First-principles data

At the r2SCAN meta-GGA level, an interstitial Cl atom in tantalum mononitride [P6̄m2] (most stable site, Cl takes a site of N and pushes that atom out, Cl next to 6 Ta and 4 N, host N displaced off the lattice sites) shows a vibrational energy ħω of Cl in the fixed host (lowest of three modes) of 50 meV, a vibrational energy ħω of Cl in the fixed host (middle of three modes) of 57 meV and a vibrational energy ħω of Cl in the fixed host (highest of three modes) of 60 meV.
According to ωB97M-V/SMD//B3LYP-D4, the Ge-Ge bond-breaking step in germanium etching by aqueous F⁻ (cluster model GeH₂(GeH₃)-GeH₃) (1 further explicit water, etchant at 1 mol/L, direct path with no adduct) (remark: this method missed its lab check; with so few waters the separated reactants lie too high, so the etchant seems too reactive) has an electronic energy of the reactant complex relative to the separated reactants of -13.0 kJ/mol, an electronic energy of the intermediate relative to the separated reactants (with the bond broken and a new group on the center) of 61.3 kJ/mol, an electronic energy of the second transition state relative to the separated reactants (Ge-O forms and H transfer) of 95.8 kJ/mol and an electronic energy of the product complex relative to the separated reactants of 11.6 kJ/mol.
At the r2SCAN meta-GGA level, Al on Ti's site at the top of the slip by 1/3[-12-10] on (10-10) in Ti [P63/mmc] (remark: this method probably overstates the magnetism) shows a distance from Al to its nearest atom (on the site nearest the fault plane) of 2.766 Å and a distance from Al to its nearest atom (far from the fault) of 2.837 Å.
At the r2SCAN meta-GGA level, an α-In₂Se₃-structured Ga₂S₃ single layer (in a form with both metals fourfold, on its own relaxed lattice) (remark: not checked against measurements) shows an energy relative to the polar form of 62.06 meV per 5-atom cell.
At the r2SCAN meta-GGA level, a Ga atom (neighbours O at 1.82, 1.83, 1.84 and 1.98 Å; nearest metal Ga at 2.78 Å; 1.79 Å from the defect) at an O vacancy (charge +2; the missing O was bonded to 1 In and 2 Ga; nearest metals Ga at 1.8 Å, In at 2.4 Å, Ga at 2.7 Å, Ga at 3.2 Å and In at 3.6 Å) in non-crystalline In–Ga–Zn oxide with [In]:[Ga]:[Zn] = 1:1:2 (remark: not checked against measurements; a learned potential made the glass; without the cell's charged background, about 0.2 eV higher per unit of positive charge; with the core hole its sign may differ) shows an initial-state Ga 1s binding-energy shift (relative to its element's mean in the defect-free film) of 0.61 eV and an initial-state Ga 1s binding-energy shift (relative to the same atom without the defect) of 0.61 eV.
According to DD-PBE0 on HSE06 geometries, a complex of N substituting for O and Ti substituting for Mg in magnesia [Fm3̄m] (charge +2, spin 1/2, about C2v symmetry, nucleus: Mg with 5 O at 2.03 to 2.17 Å and 1 N at 2.18 Å, 2.18 Å from the atom with the most spin, mean of 4 alike) (remark: the isotropic part lacks core polarization) has an isotropic ²⁵Mg hyperfine coupling a of 0.41 MHz and an axial ²⁵Mg hyperfine coupling b (A∥ = a + 2b) of -0.91 MHz.
At the rev-vdW-DF2 level, the band of the C-C stretch of CH3 bonded to C (2 modes per cell) at the reacting site after the step O-H* + AlEt3 → O-AlEt2* + C2H6 on hydroxylated monoclinic HfO2(-111), with 2.3 terminal OH and 2.3 bridging OH per nm² (1.3 nm² cell) (remark: not checked against measurements; the product may have lower forms) shows an infrared intensity (per cell, field normal to the surface) of 2.9 km/mol.
According to PBEsol + non-self-consistent spin-orbit coupling on rescaled r2SCAN geometries, a free-standing (101) slab, 0.66 nm thick, of diplatinum silicide [I4/mmm] (6 atomic layers, both faces Pt-terminated and cut 0.82 Å above the next Si layer, 300 K, current along [1-1-1]) (remark: not checked against measurements) has a ballistic conductance per width (Fermi level shifted by -0.2 eV) of 3.91 G₀/nm, a ballistic conductance per width (Fermi level shifted by -0.1 eV) of 3.99 G₀/nm, a ballistic conductance per width (Fermi level shifted by +0.1 eV) of 4.12 G₀/nm and a ballistic conductance per width (Fermi level shifted by +0.2 eV) of 4.27 G₀/nm.
At the PBEsol ΔSCF on r2SCAN+rVV10 geometries level, an F atom (in F5W; bonded to W, and to Al of the surface; F-W 2.12 Å, F-surface Al 1.78 Å) of reacted WF6 (split into F5W (on Al and O) and F (on Al)) on pristine surface of amorphous Al₂O₃ (coverage 0.90 per nm²) (remark: its lab check passed, but had no case like this; one small patch, and a learned potential made the glass; other products may be lower; less sure, as electrons probably drifted into a level that the hole pulls down) shows a core-level F 1s binding energy (from the vacuum level of the adsorbate-free surface, calibrated to one measured line) of 692.58 eV.
According to DD-r2SCAN, a complex of B at a substitutional site and Te at a substitutional site in diamond cubic silicon [Fd3̄m] (net spin 0 μB at charge +1 and 1 μB at charge 0) (remark: depends on the cell's size) has a mass-weighted displacement ΔQ between the charge states (+1/0) of 0.39 amu^½ Å and a largest displacement of an atom between the charge states (+1/0) of 0.03 Å.
At the harmonic transition-state theory on rev-vdW-DF2 level, the reaction IrCl(CO)3* → IrCl(CO)2* + CO* on Ir(111) precovered with 21.3 B per nm² (1.03 nm² cell) (remark: this method missed its lab check on clean surfaces' barriers; the surface itself rearranges; an adsorbed state may be short-lived; the barrier may be too high, as the path starts above the reactants' lowest state; the search may have missed a lower arrangement of the layer; may be too fast, as any rise to the separated fragments isn't counted) shows a log10 of the forward rate constant in s⁻¹ (200 °C) of 4.5, a log10 of the forward rate constant in s⁻¹ (300 °C) of 6.5 and a log10 of the forward rate constant in s⁻¹ (400 °C) of 7.9.
At the RPBE//rev-vdW-DF2 level, the reaction ZrI4* + AlCl2* → AlCl2I* + ZrI3* on Al-terminated D023-ZrAl3(110) (remark: this method puts whole depositions too far uphill) shows a reaction energy (each species adsorbed separately) of 0.10 eV.
At the rev-vdW-DF2 level, the band of the antisymmetric deformation of CH3 bonded to Ru (2 modes per cell) at the reacting site after the step Pt(MeCp)Me3 → Pt(MeCp)Me2* + Me* on p(2×2)-O on Ru(0001) at a quarter monolayer in hcp hollows (1.0 nm² cell) (remark: not checked against measurements; the product may have lower forms) shows an infrared intensity (per cell, field normal to the surface) of 0.0 km/mol.
According to r2SCAN with HSE06 band edges, interstitial Pd in ferroelectric LiNbO3 [R3c] (remark: a lower state may be missing; less sure for a partly filled d or f shell; a charge may not be stable; the host's gap is unsure; the guest may have taken a host atom's site) has a transition level above valence band (+3/+2) of 2.57 eV and a transition level below conduction band (+3/+2) of 2.46 eV.
At the HSE06 hybrid DFT level, a complex of Sc substituting for Si and a native C interstitial in 4H-silicon carbide [P6₃mc] (on the quasi-cubic site of Si, net spin 0 μB at charge +3 and 1 μB at charge +2) (remark: the same atoms are lower as another defect; one charge is never the lowest (negative U); an unsure charge correction; such barriers missed their lab check, and real ones can be far lower) shows a classical capture barrier from the configuration-coordinate curves (hole capture at charge +2) of 0.03 eV and a Marcus capture barrier (hole capture at charge +2) of 0.03 eV.
At the r2SCAN+rVV10 level, the reaction CCTBA → CO* + C11H10Co2O5* (dissociative adsorption) on bare W(110) (1.13 nm² cell) (remark: this method missed its lab check on barriers; a higher saddle may lie on the way; the saddle may be that of another motion) shows an activation barrier (from the adsorbed state) of 3.32 eV, a transition-state energy (relative to the separated reactants) of -5.40 eV and a reverse barrier of 0.64 eV.
At the HSE06 hybrid DFT level, an O vacancy with added H near the interface of Al2O3 on As-terminated In0.5Ga0.5As(001) (1.8 Å into the amorphous Al2O3 from interface 1, the upper As-terminated (001) face of In0.5Ga0.5As against Al2O3) (remark: one site in one model; one charge is only metastable; the glass itself may hold the carrier; this method missed its lab check) shows a transition level above valence band of In0.5Ga0.5As (+1/0) of 0.66 eV and a transition level above valence band of In0.5Ga0.5As (+1/-1) of 0.53 eV.
According to PBE0-D3(BJ)/SMD//B3LYP-D4 with no outer waters, the aqueous equilibrium [Ce(H3SiO4)(H2O)7]²⁺ + H3SiO4⁻ ⇌ [Ce(H3SiO4)2(H2O)6]⁺ + H2O (ligand, in any protonation state: silicate) (remark: the same calculation in ωB97M-V/SMD missed its lab check; the method's mean absolute error on like measurements is 10.0 log units) has a log10 of the binding constant at 25 °C of 10.2.
According to ωB97M-V/SMD//B3LYP-D4, the H₂O + Ti(OH)₃(OSiF₃) reaction yielding SiF₃(OH) + Ti(OH)₄ in water (undissociated molecules at 1 mol/L in pure water, no explicit solvent) (remark: checked against only a few measurements) has a Gibbs energy of reaction at 25 °C of 16.9 kJ/mol and an electronic energy of reaction of 37.0 kJ/mol.
According to DFT (PBEsol), vacancy-compensated Al-doped Pca2₁ Hf₀.₂₅Zr₀.₇₅O₂, Al on 12.5% of cation sites and vacancies on 3.12% of O sites (stress-free, one quasi-random Zr21Hf7Al4O62 cell, single domain, axis 1 the long one and 3 along the polarization as counted from fluorite) (remark: not checked against measurements; a more distorted form of the stress-free polar phase is lower; functionals disagree widely) has a piezoelectric constant d33 of -8.1 pm/V and a piezoelectric constant d33,f of a clamped film (along c) of -9.79 pm/V.
According to r2SCAN+rVV10, one O2 molecule on free-standing graphene with a divacancy whose 4 rim atoms are replaced by O (at the transition state for passing through) has a harmonic wavenumber of the guest with the sheet held still (highest mode) of 1599 cm-1, a harmonic wavenumber of the guest with the sheet held still (2nd highest mode) of 408 cm-1, a harmonic wavenumber of the guest with the sheet held still (3rd highest mode) of 381 cm-1, a harmonic wavenumber of the guest with the sheet held still (4th highest mode) of 341 cm-1, a harmonic wavenumber of the guest with the sheet held still (5th highest mode) of 335 cm-1 and an imaginary wavenumber along the path with the sheet held still of 141 cm-1.
At the PBEsol on rescaled r2SCAN geometries level, H trapped at a vacancy of N in Ta4N3 [I4/mmm] (the lowest of the inequivalent N sites) (remark: not checked against measurements; a site further from the vacancy may bind it more) shows a log10 of the vacancies per host atom needed to trap half of the H (100 °C) of 2.0, a log10 of the vacancies per host atom needed to trap half of the H (400 °C) of 0.9 and a log10 of the vacancies per host atom needed to trap half of the H (800 °C) of 0.4.
According to HSE06 hybrid DFT, Pca2₁ Hf₀.₅Zr₀.₅O₂ with 12.5% Gd on cation sites and 6.25% F on anion sites (stress-free, one quasi-random Hf14Zr14Gd4O60F4 cell, single domain, axis 1 the long one and 3 along the polarization as counted from fluorite) (remark: not checked against measurements) has a piezoelectric constant e33 of -1.22 C/m², a piezoelectric constant e31 of -1.63 C/m², a piezoelectric constant e32 of -1.36 C/m², a piezoelectric constant e15 of -0.25 C/m² and a piezoelectric constant e24 of 0.55 C/m².
According to PBEsol (partly with r2SCAN force constants) + T-matrix and Boltzmann transport, W on Ge's site in rutile GeO2 [P42/mnm] (charge +1, 1 unpaired electron, no free-carrier scattering, 1e20 defects/cm³) (remark: the same calculation in r2SCAN missed its lab check on dopants that give free carriers; leaves out scattering by the defect's spin or reorientation) has a mean phonon-defect scattering rate from the mass change alone (1.5 THz) of 0.58 ns⁻¹, a mean phonon-defect scattering rate from the mass change alone (2 THz) of 2.4 ns⁻¹, a mean phonon-defect scattering rate from the mass change alone (3 THz) of 37 ns⁻¹, a mean phonon-defect scattering rate from the mass change alone (4 THz) of 120 ns⁻¹, a mean phonon-defect scattering rate from the mass change alone (6 THz) of 43 ns⁻¹ and a mean phonon-defect scattering rate from the mass change alone (8 THz) of 28 ns⁻¹.
At the PBEsol ΔSCF on r2SCAN+rVV10 geometries level, a Si atom (in C2H10N3Si; bonded to H and 2 N, and to N of the surface) of the adsorbed product of the step N-SiH(NMe2)2* + N2H4 → N-SiH(NMe2)(NHNH2)* + HNMe2 (earlier: SiH(NMe2)3 binds at N-H and loses NMe2 as HNMe2) on β-Si₃N₄(0001) surface with 6.0 NH₂ and 6.0 NH groups per nm² (coverage 0.67 per nm²) (remark: not checked against measurements; the product may have lower forms) shows a core-level Si 2p3/2 binding-energy shift (relative to Si bonded to H and 3 N in gaseous SiH(NMe2)3) of -1.05 eV.
According to RPBE//rev-vdW-DF2, the reaction Hacac* → acac* + H* on Al/Cu-terminated η2-CuAl(001) (axes b < c < a) (Hacac: acetylacetone (enol), acac: acetylacetonate) (remark: not checked against measurements) has a reaction energy (each species adsorbed separately) of -0.51 eV.
At the rev-vdW-DF2 level, the reaction Ni(CH2CHCH2)(Cp)* → Ni(CH2CCH2)(Cp)* + H* on Si-terminated NiSi2(111) precovered with 5.2 CH2CHCH2 per nm² (1.15 nm² cell) (remark: this method missed its lab check on clean surfaces' barriers; the layer has a lower arrangement that the search missed; the surface itself rearranges; counts from the reactant's rearranged layer; the top may be too high, as its layer is in a higher form than the reactant's; the search may have missed a lower arrangement of the layer) shows an energy of the transition state relative to the gas-phase reactant of 1.90 eV.
At the RPBE//rev-vdW-DF2 level, the loss of one H atom from adsorbed H₂O₂ to the Mo(110) surface, leaving OOH* and H*, at a CH₂CHCH₂ precoverage of 2.7 per nm² (1.12 nm² cell) (remark: only an estimate, as no saddle converged; a reactant or product has no intact minimum; the clean surface's value is doubtful) shows an energy of the transition state less that on the clean surface, both relative to the gas of 0.51 eV.
According to r2SCAN on HSE06 geometries, a complex of Sc substituting for Al and a native N interstitial in wurtzite aluminum nitride (charge 0, spin 1/2, about Cs symmetry, nucleus: Al with 4 N at 1.81 to 1.87 Å, 1.81 Å from the atom with the most spin, mean of 2 alike) (remark: the isotropic part lacks core polarization) has an isotropic ²⁷Al hyperfine coupling a of 42.8 MHz and an axial ²⁷Al hyperfine coupling b (A∥ = a + 2b) of 6.25 MHz.
At the DFT (PBEsol) level, Pb-alloyed CaTiO₃ perovskite with 1 Pb on the Ca sublattice per 8 formula units (stress-free, space group Pm, pseudocubic axes a ≤ b ≤ c) (remark: not checked against measurements; the perovskite cell's tilts and polarity may come from its cation order; includes local shifts around the defects) shows a mean polar displacement of Ti along a of 0.000 Å, a mean polar displacement of Ti along b of 0.054 Å and a mean polar displacement of Ti along c of 0.051 Å.
At the transition-state theory on HSE06-D3(BJ)//r2SCAN+rVV10 level, the ligand transfer F* + SiH2Cl2 → Cl* + SiH2FCl, which hands Cl to a top Li atom (originally bonded to 5 F) on LiF(100) (1.18 nm² cell) (remark: r2SCAN+rVV10 missed its lab check on barriers; a higher saddle may lie on the way; a lower path may exist; the saddle may be that of another motion) shows a log10 of the rate of crossing the barrier in s⁻¹ (from the gas at 1 Torr, per free site, 150 °C) of -5.4, a log10 of the rate of crossing the barrier in s⁻¹ (from the gas at 1 Torr, per free site, 250 °C) of -4.1, a log10 of the rate of crossing the barrier in s⁻¹ (from the gas at 1 Torr, per free site, 350 °C) of -3.2, a log10 of the rate constant of crossing the barrier in s⁻¹ (from the adsorbed state, 150 °C) of 0.2, a log10 of the rate constant of crossing the barrier in s⁻¹ (from the adsorbed state, 250 °C) of 2.5 and a log10 of the rate constant of crossing the barrier in s⁻¹ (from the adsorbed state, 350 °C) of 4.0.
At the CCSD(T)//ωB97X-D3(BJ) level, the gas-phase dissociative electron attachment e⁻ + Rh(dmae) → Rh⁻ + dmae (dmae: 2-dimethylaminoethoxo) (remark: not checked against measurements; a ground state's spin is unsure; an atom's spin-orbit lowering may be too small) shows a thermochemical threshold energy at 0 K of 2.35 eV.